Q: What does PBEsol on HSE06 geometries give for an Al_Si-Li_i pair in low quartz (silicon(IV) oxide) (charge -1, spin 1/2, about C1 symmetry, nucleus: Si with 4 O at 1.65 to 1.73 Å, with the most spin) (remark: this charge is never the stable one)?
A: The net spin on the atom (in its Voronoi cell) is 0.291 electrons.

Task: estimate the r2SCAN on HSE06 geometries result for an As_Si-F_C pair in 4H-carborundum (4H polytype, charge +1, spin 1/2, on the hexagonal site of Si and the quasi-cubic site of C, about C1 symmetry, nucleus: F with 2 Si at 1.77 Å, part of the defect, 2.59 Å from the atom with the most spin).
Answer: net spin on the atom (in its Voronoi cell) 0.067 electrons

Task: estimate the DD-PBE0 on HSE06 geometries result for a F_O-Ti_Zr pair in monoclinic zirconium(IV) oxide (charge 0, spin 1/2, on the O site with 3 Zr at a mean 2.09 Å, about C1 symmetry, nucleus: Ti with 6 O at 2.03 to 2.27 Å and 1 F at 2.14 Å, part of the defect and with the most spin).
Answer: net spin on the atom (in its Voronoi cell) 0.895 electrons

Q: What does PBEsol on HSE06 geometries give for a Si_Hf-O_i pair in ordered Hf0.5Zr0.5O2 in Pc (polar orthorhombic phase, Hf and Zr in alternate (001) planes, charge -1, spin 1/2, about C1 symmetry, nucleus: Zr with 8 O at 2.10 to 2.39 Å, 2.14 Å from the atom with the most spin) (remark: this charge is never the stable one)?
A: The net spin on the atom (in its Voronoi cell) is -0.011 electrons.

Task: estimate the DD-PBE0 on HSE06 geometries result for a Zr_La-O_i pair in A-type lanthanum sesquioxide (charge 0, spin 1/2, about Cs symmetry, nucleus: La with 7 O at 2.28 to 2.78 Å, 5.51 Å from the atom with the most spin) (remark: this charge is never the stable one).
Answer: net spin on the atom (in its Voronoi cell) 0.001 electrons

Q: What does DD-PBE0 on HSE06 geometries give for a Si_Hf-Si_Hf pair in ferroelectric orthorhombic hafnium(IV) oxide (charge +1, spin 1/2, about C1 symmetry, nucleus: Hf with 7 O at 2.03 to 2.29 Å, 3.71 Å from the atom with the most spin) (remark: a lower, rearranged state exists; the electron may be partly the host's own)?
A: The net spin on the atom (in its Voronoi cell) is -0.002 electrons.

Task: estimate the r2SCAN on HSE06 geometries result for the Ir_Sn defect in rutile tin(IV) oxide (charge +1, spin 1, about D2h symmetry, nucleus: Sn with 6 O at 2.06 to 2.07 Å, 4.77 Å from the atom with the most spin, mean of 4 alike).
Answer: net spin on the atom (in its Voronoi cell) 0.000 electrons

Task: estimate the r2SCAN on HSE06 geometries result for the Ga_P defect in zinc-blende gallium monophosphide in F-43m (charge -1, spin 1/2, about Cs symmetry, nucleus: Ga with 1 Ga at 2.36 Å and 3 P at 2.36 to 2.40 Å, 2.36 Å from the atom with the most spin, mean of 2 alike).
Answer: net spin on the atom (in its Voronoi cell) 0.032 electrons